1. cubic In₂O₃, vanadium substitutional on In, lowest formation energy configuration for each q: r2SCAN (remark: the supercell may bias an open shell's anisotropy; not checked against measurements) lowest principal value of the elastic dipole tensor for q = +1, EF = E_VBM (positive = expansive) -9.8 eV, intermediate principal double-force moment of the defect (elastic dipole, positive = expansive), charge +1, Fermi level at the top of the valence band -9.5 eV, highest principal component of the elastic dipole tensor, P_max (charge state +1, Fermi level at the valence band maximum, positive for expansion of the host) -7.6 eV
2. InGaZnO₄ (P2/m), Ga-vacancy pair (Ga_Zn–V_Zn), cations ordered, energetically most favourable configuration at each charge: DD-r2SCAN (remark: not checked against measurements) lowest principal value of the elastic dipole tensor for q = -1, EF = E_VBM (positive = expansive) -6.1 eV, intermediate principal double-force moment of the defect (elastic dipole, positive = expansive), charge -1, Fermi level at the top of the valence band -2.6 eV, highest principal component of the elastic dipole tensor, P_max (charge state -1, Fermi level at the valence band maximum, positive for expansion of the host) -1.5 eV
3. ordered Hf₀.₅Zr₀.₅O₂ (Pc), Cu substitutional on Hf (Cu_Hf), ordered alloy, ground-state structure in each charge state: r2SCAN (remark: the supercell may bias an open shell's anisotropy; not checked against measurements) lowest principal value of the elastic dipole tensor for q = -2, EF = E_VBM (positive = expansive) -3.1 eV, intermediate principal double-force moment of the defect (elastic dipole, positive = expansive), charge -2, Fermi level at the top of the valence band 0.0 eV, highest principal component of the elastic dipole tensor, P_max (charge state -2, Fermi level at the valence band maximum, positive for expansion of the host) 7.9 eV
4. monoclinic HfO₂, F-F pair (F_O–F_O), lowest formation energy configuration for each q: HSE06 (remark: the supercell may bias an open shell's anisotropy; not checked against measurements) lowest principal value of the elastic dipole tensor for q = -1, EF = E_VBM (positive = expansive) -6.3 eV, intermediate principal double-force moment of the defect (elastic dipole, positive = expansive), charge -1, Fermi level at the top of the valence band 1.6 eV, highest principal component of the elastic dipole tensor, P_max (charge state -1, Fermi level at the valence band maximum, positive for expansion of the host) 3.3 eV
5. MgO, B-F pair (B_Mg–F_O), lowest formation energy configuration for each q: HSE06 (remark: the supercell may bias an open shell's anisotropy; not checked against measurements) lowest principal value of the elastic dipole tensor for q = +1, EF = E_VBM (positive = expansive) -0.6 eV, intermediate principal double-force moment of the defect (elastic dipole, positive = expansive), charge +1, Fermi level at the top of the valence band 1.0 eV, highest principal component of the elastic dipole tensor, P_max (charge state +1, Fermi level at the valence band maximum, positive for expansion of the host) 9.1 eV
6. Si, F-F pair (Fᵢ–Fᵢ), lowest formation energy configuration for each q: DD-r2SCAN algebraically smallest eigenvalue of Pij, the elastic dipole tensor, in the 0 charge state (positive if the crystal expands) 1.0 eV, intermediate eigenvalue of the elastic dipole tensor in charge state 0 (positive for lattice expansion) 1.6 eV, largest eigenvalue of the defect force-dipole tensor at charge 0 (positive when the defect expands the lattice) 24.3 eV
7. 4H-SiC (P63mc), vacancy of C next to a vacancy of C, in its lowest form at each charge: HSE06 (remark: not checked against measurements) algebraically smallest eigenvalue of Pij, the elastic dipole tensor, in the 0 charge state (positive if the crystal expands) -24.4 eV, intermediate eigenvalue of the elastic dipole tensor in charge state 0 (positive for lattice expansion) 3.2 eV, largest eigenvalue of the defect force-dipole tensor at charge 0 (positive when the defect expands the lattice) 10.8 eV
8. hafnon (HfSiO₄), O-site vacancy (V_O), lowest formation energy configuration for each q: HSE06 (remark: not checked against measurements) algebraically smallest eigenvalue of Pij, the elastic dipole tensor, in the 0 charge state (positive if the crystal expands) -8.2 eV, intermediate eigenvalue of the elastic dipole tensor in charge state 0 (positive for lattice expansion) -3.8 eV, largest eigenvalue of the defect force-dipole tensor at charge 0 (positive when the defect expands the lattice) -3.2 eV
9. alpha-quartz SiO₂ (P3₂21), As-O pair (As_Si–Oᵢ), lowest formation energy configuration for each q: r2SCAN (remark: not checked against measurements) lowest principal value of the elastic dipole tensor for q = -1, EF = E_VBM (positive = expansive) 0.6 eV, intermediate principal double-force moment of the defect (elastic dipole, positive = expansive), charge -1, Fermi level at the top of the valence band 8.3 eV, highest principal component of the elastic dipole tensor, P_max (charge state -1, Fermi level at the valence band maximum, positive for expansion of the host) 11.6 eV
10. alpha-MoSi2 (I4/mmm), In on Mo's site: r2SCAN (remark: not checked against measurements) lowest principal value of the force dipole tensor (positive when it dilates the crystal) 8.2 eV, middle principal value of the elastic dipole tensor Pij (positive = expands the crystal) 18.2 eV, largest principal value of the elastic dipole tensor (positive for lattice expansion) 18.2 eV
11. β-Si₃N₄, C interstitial defect (Cᵢ), in the lowest-energy configuration along its migration path: PBEsol (remark: not checked against measurements) lowest principal value of the elastic dipole tensor for q = -2, EF = E_VBM (positive = expansive) -4.8 eV, intermediate principal double-force moment of the defect (elastic dipole, positive = expansive), charge -2, Fermi level at the top of the valence band 21.2 eV, highest principal component of the elastic dipole tensor, P_max (charge state -2, Fermi level at the valence band maximum, positive for expansion of the host) 24.6 eV
12. cubic diamond (C), F interstitial defect (Fᵢ), in the lowest-energy configuration along its migration path: PBEsol (remark: the same calculation in r2SCAN missed its lab check) lowest principal value of the elastic dipole tensor for q = +1, EF = E_VBM (positive = expansive) 9.2 eV, intermediate principal double-force moment of the defect (elastic dipole, positive = expansive), charge +1, Fermi level at the top of the valence band 11.6 eV, highest principal component of the elastic dipole tensor, P_max (charge state +1, Fermi level at the valence band maximum, positive for expansion of the host) 66.1 eV